Simulation summary

According to HSE06+rVV10 on r2SCAN+rVV10 geometries, one Hf atom on suspended single-layer 1T-HfS₂ with a closest-spaced pair of V_S, one per face (remark: not checked against measurements; assumes that the spin changes freely; a site away from the opening is lower) has an energy barrier for passing through the monolayer from its lowest-energy site of 2.13 eV.